With AM05, we obtain for a neutral Sr vacancy (V$_\text{Sr}$) (4-fold site) in Sr$_3$Ta$_2$O$_8$ [R$\bar{3}$m] (supercell size: 52 atoms) a total magnetization of the cell of 1.993 μ_B.
With HSE06 hybrid DFT, we obtain for a neutral Si vacancy (V$_\text{Si}$) (4-fold site) in EuRhSi$_3$ [I4mm] (supercell size: 25 atoms) an average DOS within approximately ±0.4 eV of the Fermi level of 0.349 states/eV per atom, a spin polarization near the Fermi level of 12.26 %, a total magnetization of the cell of 34.6 μ_B and a maximum spin magnetic moment on a single atom of 6.858 μ_B.
With mBJ, we obtain for a neutral Cd interstitial in BaCdOSe [P63mc] (32-atom cell) a calculated largest gap near E$_F$ of 1.752 eV and a calculated highest occupied to lowest unoccupied eigenvalue gap of 1.074 eV.
Calculations on Pb on the In site (Pb$_\text{In}$) (6-fold site) in Ni$_2$Ag$_2$In$_5$Bi [P3m1] (substitution level 1/15) with PET-OMat-S (machine-learned potential) yield an energy of substitution of 0.5 eV.
Calculations on a neutral Rb vacancy (V$_\text{Rb}$) in RbMgAuTe$_2$ [C2/m] (30-atom host supercell, chemical potentials taken from the elemental phases) with MACE-MPA-0 (machine-learned potential) yield a formation energy E$_f$ of 1.8 eV.
Calculations on NaSnF$_2$Br [P2$_1$/m] with HSE06 hybrid DFT (remark: doubtful) yield a CBM effective mass of 0.74 mₑ.
Calculations on the YScCSe (11$\bar{2}$0) surface [P6$_3$mc] (3.6 Å thick) with r2SCAN meta-GGA yield a conduction band minimum below the vacuum level of 2.3 eV.
Calculations on LiNbFeSn [F$\bar{4}$3m] with DFT (PBEsol) yield a hole conductivity effective mass (directional harmonic mean) of 0.891 mₑ, a VRH shear modulus G of 80.89 GPa, a VRH-averaged elastic modulus E of 207.1 GPa, a C11 of 259.7 GPa and a C12 of 105.8 GPa.
With r2SCAN meta-GGA, we obtain for F substituting for O (site 2 of 2) in TaV2MoO6 [P1] (1 in 18) (remark: doubtful) a unit-cell edge length a of 5.151 Å, a unit-cell parameter b of 5.045 Å, a c of 5.737 Å, an average of the 4 shortest interatomic distances from the doping site of 2.208 Å and a relative change in volume per atom of 0.446 %.
With r2SCAN meta-GGA, we obtain for Pd$_2$SnP [Pnma] a unit-cell edge length a of 13.80 Å, a unit-cell parameter b of 3.739 Å and a c of 5.513 Å.
Calculations on the CdSnGe$_2$O$_6$ (001) surface [C2/c] (10.5 Å thick) with SG4 yield a calculated minimum direct energy gap of 1.670 eV.
Calculations on Sb substituting for Ti in rock-salt TiN [Fm-3m] (1 in 27) with DFT (PBEsol) (remark: doubtful: two programs disagree under PBEsol) yield an energy of substitution of 7.9 eV.
Calculations on Ca$_2$Zn$_{11}$CuGe$_4$ [I4/mmm] with PET-OMat-S (machine-learned potential) yield a formation enthalpy of -0.2 eV/atom.
Calculations on a CrCuBaAs2(100) slab [I-4m2] (6.1 Å thick layer) with WC (remark: doubtful: the cells may differ in a second way, such as a distortion that only some of them made, so their differences needn't come from the stated change) yield a WF of 3.1 eV.
With OFR2, we obtain for a two-dimensional crystal of P$_2$S$_3$ [Pmn2$_1$] (1 layer thick) an ionisation energy of 6.1 eV.
With PBEsol+DMFT, we obtain for a neutral Mo vacancy (V$_\text{Mo}$) (site 1 of 4) in TaMo$_7$ [P4/mmm] (supercell size: 32 atoms) a largest screened d-shell local moment in the paramagnetic phase of 0.108 μ_B and a largest instantaneous d-shell magnetic moment of 1.767 μ_B.
With HSE06 hybrid DFT, we obtain for the VPd$_3$ (0001) surface [P6$_3$/mmc] (4.4 Å thick) a calculated VBM–CBM gap of 0.0 eV.
Calculations on the YScAu$_2$Ge$_2$ (11$\bar{2}$0) surface [P3m1] (4.4 Å thick) with DFT (PBEsol) yield a WF of 4.3 eV.
With HISS, we obtain for MgCd$_2$SSe$_2$ [Cmc2$_1$] a calculated minimum direct energy gap of 2.833 eV and a hole conductivity effective mass (directional harmonic mean) of 0.487 mₑ.
With HSE06 hybrid DFT, we obtain for the Co$_2$Ni$_3$Al$_2$ (100) surface [C2/m] (7.5 Å thick) a calculated VBM–CBM gap of 0.0 eV.
With DFT (PBEsol), we obtain for a neutral In vacancy (V$_\text{In}$) (site 3 of 5) in In$_2$PAs [Pmm2] (supercell size: 32 atoms) (remark: doubtful: two programs disagree under PBEsol) a total magnetization of the cell of 0.451 μ_B.
With r2SCAN meta-GGA, we obtain for the (100) surface of Sb4SeTe5 [Imm2] (6.5 Å film) an average DOS within approximately ±0.2 eV of the Fermi level of 0.386 states/eV per atom.
Calculations on a sheet of PbZnTe2 [P3m1] (2 layers) with rVV10 yield an ionisation energy of 5.3 eV.
Calculations on Sr2SH2 [P-3m1] with PET-MAD-S 1.6 (machine-learned potential) yield a volume per atom of 21 Å^3/atom.
Calculations on the Zr$_2$PdSe$_6$ (001) surface [C2/m] (10.1 Å thick) with BEEF-vdW yield a WF of 6.3 eV.
Calculations on SrAcFeO$_4$ [I4mm] with HSE12 yield a maximum spin magnetic moment on a single atom of 4.164 μ_B.
Calculations on a (001)-oriented film of CaNiIn$_2$ (thickness ≈ 8 Å, Sn substituted for the outermost In) with AM05 yield a calculated VBM–CBM gap of 0.0 eV.
Calculations on vanadium on the Fe site in a sheet of Fe$_2$NiTe$_2$ (substitution level 1/8) with DFT-LDA yield an average DOS within approximately ±0.4 eV of the Fermi level of 0.818 states/eV per atom, a spin polarization near the Fermi level of -24.89 %, a total magnetization of the cell of 14.84 μ_B and a maximum spin magnetic moment on a single atom of 2.394 μ_B.
With DFT-LDA, we obtain for a (110) film of MgHfZrAg (about 9 Å thick) an average DOS within approximately ±0.2 eV of the Fermi level of 0.922 states/eV per atom.
With DFT (PBEsol), we obtain for Zr$_3$Ti$_2$N$_5$ [Immm] a lowest Γ-point phonon frequency excluding acoustic modes (imaginary reported as negative) of 151.3 1/cm.
Calculations on the (001) surface of MnRhP [Pnma] (14.0 Å film) with r2SCAN meta-GGA yield a magnetic moment per atom of 1.2 Bohr magnetons per atom.
Calculations on the CsSnSb (010) surface [C2/m] (8.9 Å thick) with HSE06 hybrid DFT yield a conduction band minimum below the vacuum level of 3.0 eV.